When a Zn atom (bonded to 4 O at 1.91 to 2.08 Å) in low-density amorphous InGaZnO4 (5.24 g/cm³) (defect-free, quenched sample 4) is calculated with LAK on r²SCAN geometries (remark: such values missed their lab check; a learned potential made the glass), the ⁶⁷Zn NQCC (C_Q) is -8.3 MHz.